First-principles data

r²SCAN gives Ga$_3$Rh$_2$Ba in Cmcm an interband ε2 (3 eV) of 7.3 and an interband ε2 (5 eV) of 6.1.
r²SCAN gives InTl$_2$Fr in P2$_1$/m an interband ε2 (3 eV) of 9.0 and an interband ε2 (5 eV) of 2.4.
r2SCAN+rVV10 gives La4Au3Sb8 in P-4m2 an interband ε2 (0.5 eV) of 35, an interband ε2 (0.75 eV) of 28, an interband ε2 (1 eV) of 18, an interband ε2 (1.25 eV) of 14, an interband ε2 (1.5 eV) of 12 and an interband ε2 (2 eV) of 17.
r2SCAN+rVV10 predicts that LiTi3S6 in P-3m1 has an interband ε2 (0.5 eV) of 2.4, an interband ε2 (0.75 eV) of 2.5, an interband ε2 (1 eV) of 3.0, an interband ε2 (1.25 eV) of 8.8, an interband ε2 (1.5 eV) of 8.8 and an interband ε2 (2 eV) of 15.